DFT results

With DFT-PBEsol, we obtain for chalcopyrite CdSiP2 (+3.6% [110] uniaxial strain) (remark: doubtful) a static dielectric constant of 14.
Calculations on Mo3N2 (space group R-3m, rhombohedral) with SevenNet-0 (machine-learned potential) yield a formation energy of -0.4 eV per atom.
Calculations on ordered In0.5Ga0.5S0.25Te0.75 (space group P3m1, trigonal) with HSE06+D3(BJ) yield a calculated band gap of 0.9 eV.
With DFT-PBEsol, we obtain for ordered Cs0.5Rb0.5LiSnS2 (space group Cm, monoclinic) a density of 3.652 g/cm³, a mean distance to the nearest neighbour of 2.632 Å, a lattice constant a of 15.20 Å, a lattice constant b of 3.982 Å, a lattice constant c of 9.559 Å and a β of the conventional cell of 109.9 °.